With harmonic transition-state theory on optB88-vdW//rev-vdW-DF2, we obtain for the reaction Pt(cyclo[C(CH2)CHCHCHCH])(CH3)3* → Pt(CH3)3* + cyclo[C(CH2)CHCHCHCH]* on Pt(111) (remark: the same calculation in rev-vdW-DF2 missed its lab check on barriers; an adsorbate's ring lies on the surface, and has nearly left its metal) a log10 of the forward rate constant in s⁻¹ (200 °C) of 12.6, a log10 of the forward rate constant in s⁻¹ (300 °C) of 12.6 and a log10 of the forward rate constant in s⁻¹ (400 °C) of 12.6.
Calculations on the reaction Ir(C2H4)2(acac)* → Ir(CH3C(O)CC(CH3)O)(C2H4)2* + H* on Ir(111) precovered with 2.5 acac per nm² (1.61 nm² cell, acac: acetylacetonate) with harmonic transition-state theory on optB88-vdW//rev-vdW-DF2 (remark: the same calculation in rev-vdW-DF2 missed its lab check on clean surfaces' barriers; the barrier may be far too high, as the path may not begin at the reactant's lowest pose; may be too fast, as any rise to the separated fragments isn't counted) yield a log10 of the forward rate constant in s⁻¹ (200 °C) of -4.8, a log10 of the forward rate constant in s⁻¹ (300 °C) of -2.4 and a log10 of the forward rate constant in s⁻¹ (400 °C) of -0.7.